First-principles data

With DFT (PBEsol), we obtain for Ti<sub>2</sub>CSi(100) surface (No. 44) (8.8 Å thick) a surface formation energy of 2.24 J m-2. With DFT (PBE), we obtain for substitutional C on the N site (C<sub>N</sub>) in epsilon-Fe<sub>3</sub>N (1 of 6 replaced) a density of states N(E) averaged over approximately E<sub>F</sub> ± 0.4 eV of 0.851 states/eV per atom, a spin polarisation of the electronic states near the Fermi level of -40.68 %, a total magnetic moment per cell of 36.99 Bohr magnetons and a maximum spin magnetic moment on a single atom of 2.101 Bohr magnetons. Calculations on AlIn<sub>2</sub>BN<sub>4</sub> (No. 8) with optB88-vdW yield an atomic volume of 11.7 Å³ per atom. Calculations on substitutional As on the S site (As<sub>S</sub>) in SrCu<sub>2</sub>S<sub>2</sub> (No. 139) (1 of 10 replaced) with DFT (PBEsol) yield a substitution energy of 1.72 eV. Calculations on Ta<sub>2</sub>NbC<sub>3</sub>(001) surface (No. 71) (9.5 Å thick) with MS2 yield a density of states N(E) averaged over approximately E<sub>F</sub> ± 0.2 eV of 0.374 states/eV per atom. With PET-OMat-S (machine-learned potential), we obtain for a neutral Si vacancy (site 1 of 2) in Mg4SnGeSi2N8 (P1) (32-atom cell, from the pure elements) an energy of formation of 10.86 eV. With PBE+D3(BJ), we obtain for the Au_Al^× defect in Li2AuAlAs2 (No. 160) (24-atom cell, from the pure elements) (remark: doubtful: it includes the strain energy of another functional's geometry) an energy of formation of 0.13 eV. Calculations on TiTaSi<sub>4</sub>(110) surface (No. 22) (8.3 Å thick) with DFT (PBEsol) yield a surface formation energy of 2.71 J m-2.